Task: estimate the r2SCAN molecular dynamics result for a recoiling O atom in InGaZnO4 (IGZO) (layered, ordered Ga/Zn sites, lattice constants b < a < c, 1 Ga + 3 In neighbours, 182 atoms, T = 0 K, PKA direction [-0.05 1 0.05], 39° from the nearest bond direction, impact parameter 0.5 Å on the O atom 3.3 Å along the path, single run with E_PKA = 15.7 eV) (remark: may be off, as a trajectory didn't conserve energy well).
Answer: closest In-In approach in the cell 3.09 Å, closest In-O approach in the cell 1.63 Å, closest In-Zn approach in the cell 3.11 Å, closest O-O approach in the cell 1.32 Å, closest O-Zn approach in the cell 1.64 Å and closest Zn-Zn approach in the cell 2.81 Å